Compound, Case, Functional, Result
gaseous HfCp2(NMe2)2, -, PBE0-D3(BJ), "shortest Hf-C bond length (center to ligand) 2.521 Å; upper end of the range of central Hf to ligand C distances 2.575 Å; Hf-L bond length (L bound through N) 2.074 Å; central Hf atomic charge from intrinsic atomic orbitals 1.30 e; q_Bader(Hf), central atom 2.31 e"
gaseous HfCpCl3⁺, "doublet, cation of: trichloro(cyclopentadienyl)hafnium", ωB97X-D3(BJ), center-to-ligand d_min(Hf–C) 2.573 Å; longest Hf–C distance from the central atom to a ligand 2.636 Å; Hf–Cl interatomic distance (central atom to ligand) 2.299 Å; smallest chlorine–hafnium–chlorine angle 107 deg; maximum bond angle θ(Cl-Hf-Cl) 111 deg; smallest angle at Hf between Cl and a Cp ring centroid 103 deg